| crystal | symmetry | functional | average volume per atom [Å³ per atom] |
|---|---|---|---|
| MgHgSn2P4 | I-4 | HSE06 | 25.1 |